| Crystal | Space group | Case | Method | Mean in-plane tensile surface stress [N/m] |
|---|---|---|---|---|
| Ca4AuSn3 | P4/mmm | (100) surface, ending in half a plane of Ca over AuSn3 | r²SCAN | -0.1 |
| C6H2Cl4InN2S4(001) | Cmcm | top layer 0.5 Cl (out of S2Cl), then a half-occupied layer of InCl2, N, S2Cl0.5 (out of S2Cl), 2 C, C2H2, 2 C and S2Cl | r2SCAN+rVV10 | 0.0 |
| Co4Si(121) | I4/m | top layer Co4Si, then Co4Si | r²SCAN | 3.8 |
| ZrTiBi(110) | I4/mmm | top layer a half-occupied layer of Ti, then ZrBi | r²SCAN | 2.2 |